Computed values

## MgCd2ZnS4 (P-42m), on the lattice of MgCd2ZnSe4
r²SCAN results
calculated band gap: 1.8 eV

## Al5P3As2 (I-4m2)
PBEsol results
elastic constant C13: 61.30 GPa
elastic constant C33: 118.9 GPa
elastic constant C44: 55.90 GPa
Poisson's ratio (Hill average): 0.273
Vickers hardness (empirical estimate): 6.520 GPa
longitudinal speed of sound in a polycrystal: 6.869 km/s

## Sc2O2S (P-3m1, trigonal), ε_biax = +3% in the (0001) plane, all other strains zero
r²SCAN results
mean distance to the nearest neighbour: 2.256 Å
shortest distance from O to its first shell of neighbours: 2.126 Å
longest distance from O to its first shell of neighbours: 2.168 Å

## V4Ta2AsP5 (Cm, monoclinic)
AM05 results
remark: doubtful: it includes the strain energy of another functional's geometry
formation energy: -0.9 eV/atom

## Zn4SSeTe2 (P3m1)
SevenNet-l3i5 (machine-learned potential) results
volume: 26 Å³/atom

## Zr2Ti4CuAgN2 (I4/mmm)
HSE06 results
bulk modulus: 175 GPa

## PbGe2Br6 (C2/m, monoclinic)
rVV10 results
lowest optical phonon at the zone centre (negative if imaginary): 15.44 cm⁻¹

## Zr4AgZn3 (P4/mmm)
PET-OMat-S (machine-learned potential) results
volume: 19 Å³/atom

## chalcopyrite AlAgTe2, external pressure of 2 GPa
HSE06 results
calculated band gap: 2.2 eV
lab value: AlAgTe2 (I-42d) at ambient pressure: band gap = 2.27 eV

## LaY (P-3m1, trigonal)
PBEsol results
shear modulus (Hill average): 16.61 GPa
Young's modulus (Hill average): 42.77 GPa
elastic constant C11: 57.29 GPa
elastic constant C12: 19.85 GPa
elastic constant C13: 20.56 GPa
elastic constant C33: 65.86 GPa

## Cs2SrZnBr6 (Fm-3m)
r²SCAN results
mean electron effective mass: 0.35 m_e

## SrCa2Ga3 (P4/mmm)
PBEsol results
calculated band gap: 0.0 eV

## Ga2Te5 (Cmc2_1, orthorhombic)
r2SCAN+D3(BJ) results
remark: without LO-TO splitting
highest zone-center phonon frequency: 251 cm-1

## IrBaSiO6 (P312, trigonal)
mBEEF results
formation energy: -2.0 eV/atom

## AlLi2BS4 (I-4, tetragonal)
HSE06 results
calculated smallest direct gap: 4.059 eV

## CrB-type NbB (Cmcm)
PBEsol+DMFT results
largest lasting moment of a d shell in the paramagnet: 0.056 μB
largest instantaneous moment of a d shell: 1.683 μB
mass enhancement of the quasiparticles: 1.068

## GaIrHfMg (F-43m, cubic)
vdW-DF2 results
density of states within about 0.2 eV of the Fermi level: 0.502 states/eV per atom
mean Fermi velocity: 4.998 10⁵ m/s

## Ta5V3 (P4/mmm, tetragonal)
HSE06 results
calculated band gap: 0.0 eV

## InTi2ScC (P4/mmm, tetragonal)
HISS+SOC results
volume: 16 Å³/atom

## In2CuAgNi2 (P3m1, trigonal), ε_biax = -3% in the (11-20) plane, all other strains zero
r2SCAN+rVV10 results
calculated band gap: 0.0 eV

## IrB (P4/nmm, tetragonal)
BEEF-vdW results
resistivity times mean free path, ρλ (in the basal plane): 8.925 10⁻¹⁶ Ω m²
resistivity times mean free path, ρλ (along c): 24.19 10⁻¹⁶ Ω m²

## Bi3GaAl2Rb3H3 (R3, rhombohedral), +2% strain applied along the [1-100] axis
DSH results
calculated band gap: 0.9 eV

## ZnIr2V (P4/mmm, tetragonal), under biaxial strain of +1% in the (001) plane
PET-OMat-S (machine-learned potential) results
volume: 14 Å³/atom

## BiSc2NaO6 (R3, rhombohedral), external pressure of 4 GPa
revPBE0+SOC results
calculated band gap: 4.3 eV